Computed values

formula & case & functional & remark & shortest non-bonded adsorbate F to surface Zn distance [Å] & maximum adsorption-induced C–F bond length change [Å] & maximum adsorption-induced C–H bond length change [Å] \\
\hline
CHF3 adsorbate on a fluorinated wurtzite-type ZnO(10-10) slab, 11.9 F atoms/nm² & non-dissociative adsorption, θ = 0.75 nm⁻² & r2SCAN+rVV10 & the surface is metastable, as it has a lower form & 2.70 & 0.028 & -0.003 \\